We ran transition-state theory on rev-vdW-DF2//r²SCAN+rVV10 on the reaction O-H* + Mo(C6H6)2 → O-Mo(C6H6)(C6H6·H)* on SiOCH model surface of methylated a-SiO₂ (2.8 Si-CH₃/nm², 1.4 OH/nm²) (1.45 nm² supercell, gas pressure 10 Pa) (remark: this method missed its lab check on sticking probabilities; a lower path may exist; a structure isn't fully relaxed; one patch of a glass that a learned potential made; the product can fall back, so it assumes a further step that takes 1 s; the slab may have a lower form) and found that its log10 of the net rate per site in s⁻¹ at 150 °C, ignoring competing reactions is -10.5, its log10 of the net rate per site in s⁻¹ at 250 °C, ignoring competing reactions is -11.0, its log10 of the net rate per site in s⁻¹ at 350 °C, ignoring competing reactions is -11.5 and its log10 of the net rate per site in s⁻¹ at 450 °C, ignoring competing reactions is -11.8.

When the reaction F* + aniline → NHPh* + HF on amorphous HfO₂ bearing 6.7 fluorine atoms per square nanometer (1.19 nm² supercell) is calculated with ωB97M-V//r²SCAN+rVV10 (remark: r2SCAN+rVV10 missed its lab check on barriers; one patch of a glass that a learned potential made; the slab has a lower form), the transition-state energy relative to the separated reactants is 0.42 eV.

When the reaction Ru(EtCp)2 → C14H17Ru* + H* (by C-H scission; Ru(EtCp)2 = bis(ethylcyclopentadienyl)ruthenium) at a full inhibitor layer of diethyl sulfide (bound by Et2S → C4H9S* + ½ H2; 2.7 per nm²), less one molecule per cell, on clean Cu(111) surface (1.48 nm² supercell, gas pressure 10 Pa) is calculated with transition-state theory on r²SCAN+rVV10 (remark: not checked against measurements; the inhibitors move aside, over an unknown barrier; with estimated vibrations), the E_a(from adsorbed state, 250 °C) in the Arrhenius rate law is 1.11 eV, the log₁₀ of the Arrhenius prefactor for the surface reaction starting from the adsorbed state, in s⁻¹, at 250 °C is 13.9, the log10 of the rate constant from the adsorbed state in s⁻¹ at 250 °C is 3.1, the log10 of the rate constant of the reverse reaction in s⁻¹ at 250 °C is 4.8 and the log10 of the reaction probability at 250 °C is -6.0.

When w-ZnO:Be with Be at 4.17% of cation sites (fully relaxed, single Zn₄₆Be₂O₄₈ SQS) is calculated with DFT (LDA) (remark: not checked against measurements), the lattice constant a is 3.164 Å and the cell length c is 5.119 Å.